Simulation summary

Q: What does PBEsol on HSE06 geometries give for the model's 5 O atoms bonded to one Hf, one Si and one Zr in the amorphous Hf0.5Zr0.5O2 in a stack of Hf0.5Zr0.5O2/SiO2 on Si(001) (remark: atoms' shifts narrowly missed their lab check; one small model of the interface; includes this model's interface dipole)?
A: The avg. initial-state O 1s CLS w.r.t. the average BE within a-SiO2 on the upper channel face is 0.15 eV, the min. ΔEB(O 1s) (initial state, relative to mean EB inside amorphous SiO2 on the channel top surface) is -0.09 eV and the highest O 1s binding energy shift neglecting final-state effects, measured from the average line inside the amorphous SiO2 atop the channel is 0.37 eV.

Q: What does vdW-DF2 give for Mo(NtBu)2(NMe2)2 adsorbed on Mo(110), with half a layer of O in threefold hollows (2×1) (coverage 0.55 per nm², intact)?
A: The shortest Mo-O bond length between adsorbate and surface is 2.34 Å.

Q: What does DD-PBE0 on HSE06 geometries give for a missing Ga atom paired with an Al-for-Ga substitution in GaN (charge -2, spin 1/2, about C1 symmetry, nucleus: N with 3 Ga at 1.92 to 1.93 Å, with the most spin)?
A: The isotropic part of the nitrogen-14 hyperfine tensor is 34.8 MHz, the axial part b of the ¹⁴N hyperfine interaction (A∥ = a_iso + 2b) is 37.7 MHz, the e²Qq/h (¹⁴N) is 3.90 MHz and the ∫(ρ↑ − ρ↓) dV over the atom's Voronoi cell is 0.820 electrons.

Task: estimate the LAK on r²SCAN geometries result for a Ga atom (bonded to 4 O; 3.26 Å from the defect) at an O vacancy holding one H (charge +1; as H on metal; the missing O was bonded to 2 In and 1 Ga; nearest metals Ga at 1.9 Å, In at 2.4 Å, In at 2.9 Å, Zn at 3.3 Å and Zn at 4.0 Å) in InGaZnO4 in a low-density amorphous state at 4.75 g/cm³ (remark: such values missed their lab check; a learned potential made the glass).
Answer: ⁷¹Ga quadrupolar coupling constant C_Q -19.4 MHz

Task: estimate the rev-vdW-DF2 result for the elementary step SiH2OCH(CH2N(CH3)2)(CH3)* → SiHOCH(CH2N(CH3)2)(CH3)* + H* on the (111) surface of copper.
Answer: Si-H separation at the saddle point for the dissociating bond 2.20 Å, abs(ν_imag) at the TS, rigid slab 314 cm^-1, net charge on the adsorbate at the saddle point (Bader partitioning) 0.01 e and change in forward activation energy on including zero-point energy -0.07 eV

Task: estimate the rev-vdW-DF2 result for scission of chemisorbed BN into adsorbed B and N on C54-TiSi2(111) terminated by Si (remark: the surface itself rearranges; the barrier may be too low, as DFT didn't follow the whole path).
Answer: B-N separation at the saddle point for the dissociating bond 2.39 Å, abs(ν_imag) at the TS, rigid slab 255 cm^-1, net charge on the adsorbate at the saddle point (Bader partitioning) -3.41 e and change in forward activation energy on including zero-point energy -0.05 eV

Task: estimate the r²SCAN-D4/SMD//B3LYP-D4 result for the aqueous cleavage of the Si-C bond of SiF-CH2 at a corner of the cage Si4(CH2)6, whose other corners bear H (a cluster model of SiC) by OH⁻ (1 M etchant, 3 more waters treated explicitly, associative channel) (remark: this method missed its lab check).
Answer: maximum Gibbs energy rise from the reactants or any minimum to a later transition state at 25 °C 116.3 kJ mol⁻¹ and log10 of the Eyring rate constant per bond (s⁻¹) at 25 °C and 1 M etchant -7.6

Q: What does HSE give for N on O's site in amorphous In-Ga oxide (In:Ga = 1:2) (at an O site originally bonded to Ga at 1.89 Å, Ga at 2.10 Å, In at 2.21 Å, In at 2.24 Å) (remark: a learned potential made the glass; not checked against measurements, and a related check on crystals missed; the RPA puts such levels lower in energy; one site in one model)?
A: The (−/+) CTL below the CBM is 0.84 eV.

Q: What does r²SCAN give for tetragonal (P42/nmc) ZrO2:Gd with Gd at a cation-site fraction of 6.25% and compensating V_O at an O-site fraction of 1.56% (stress-free, Zr30Gd2O63 SQS supercell, one configuration) (remark: the same calculation in r2SCAN+rVV10 missed its lab check)?
A: The energy difference from the polar Pca2_1 phase, E − E(Pca2_1) is 4.5 meV per formula unit.

Q: What does r²SCAN give for polar orthorhombic Hf0.5Zr0.5O2 whose cation sites are 6.25% Al and 3.12% Ge, with 1.56% of the O sites vacant to compensate (unstressed, a single quasi-random Zr15Hf14Al2GeO63 supercell, uniform P reversal in which polar and spacer layers trade places) (remark: the same calculation in r2SCAN+rVV10 missed its lab check; real films switch at far lower fields)?
A: The Ec (intrinsic, max. path slope, forward) is 6.8 MV/cm and the theoretical intrinsic coercivity from the steepest slope of the polarization-reversal path, backward is 4.9 MV/cm.

Task: estimate the r²SCAN on r²SCAN+rVV10 geometries result for a W atom (in F4HW; bonded to H and 4 F, and to 2 O of the surface) of the adsorbed product of the step O-WF5* + Si2H6 → O-WHF4* + SiH2(SiH3)F (earlier: WF6 binds at O-H and loses F as HF) on α-cristobalite SiO2(101) surface with 4.9 single silanol groups per nm² (coverage = 0.61/nm2) (remark: the product may have lower forms).
Answer: net Bader charge of the tungsten atom in the ground state 3.06 e

Q: What does r²SCAN on r²SCAN+rVV10 geometries give for Mg in place of Zn at the 180° domain wall on (11-20) in wurtzite ZnO (the armchair inversion boundary, charge 0, one defect per 116 Å² of wall, wall moving held flat) (remark: not checked against measurements)?
A: The activation energy of the single wall step that crosses the defect, taken in the easier direction is 0.975 eV, the activation energy for the domain wall to step through the defect (harder direction) is 0.976 eV, the maximum cumulative energy rise as the domain wall passes the defect, easier direction is 0.980 eV, the overall barrier to wall passage through the defect, higher-barrier direction is 0.980 eV and the barrier to domain-wall motion in the defect-free reference, same wall area is 0.966 eV.

Q: What does r²SCAN give for a vanadium-for-C substitution in 4H-SiC (4H structure, k-site C replaced by V, charge-neutral, spin state 2S = 3, relaxed to an off-site interstitial-plus-vacancy-type configuration)?
A: The minimum vanadium–carbon separation within the combined coordination environment of V and its starting site is 2.19 Å, the V–C stretching force constant for the nearest C among the neighbors of V and of its initial site is 6.7 eV/Å², the distance r(V–Si) to the 3 nearest Si atoms adjacent to V or to its site before relaxation is 2.19 Å, the k_stretch(V–Si) for the 3 nearest Si neighbouring V or its starting site is 14.9 eV/Å², the length of each of the 2nd through 3rd shortest V–C contacts, counting neighbors of V and of its unrelaxed position is 2.20 Å and the V–C bond-stretching force constant k (2nd–3rd closest C among the neighbours of V and of its original site) is 6.1 eV/Å².

Q: What does PBEsol + Kubo-Greenwood give for randomly located hydrogen interstitial defects (H_i) in NiSi2 in Fm-3m (N_defects/N_sites = 5.8/100, static ions, directional average) (remark: not checked against measurements; the extrapolation to zero broadening is over 20% unsure)?
A: The residual (zero-temperature) resistivity is 8.6 uOhm cm and the residual electrical resistivity normalized by defect concentration is 1.5 μΩ cm per % of sites.

Q: What does ωB97M-V/SMD//B3LYP-D4 with no outer waters give for the aqueous conversion of [Ni(HPO4)(H2O)5] (octahedral, triplet, ligand bound by 1 phosphoryl O, protonated at phosphoryl O) to [Ni(HPO4)(H2O)4] (octahedral, triplet, ligand bound by 2 phosphoryl O, protonated at phosphoryl O) (balanced by liquid water; ligand, in any protonation state: phosphate) (remark: not checked against measurements)?
A: The standard Gibbs free energy change at 25 °C is 12.8 kJ mol⁻¹.

Q: What does rev-vdW-DF2 give for free-standing 1T-SnSe2 monolayer with Cl at the Se site (remark: depends on the cell's size; not checked against measurements)?
A: The formation energy of the neutral defect relative to gas-phase Cl2 and solid Se is -1.11 eV.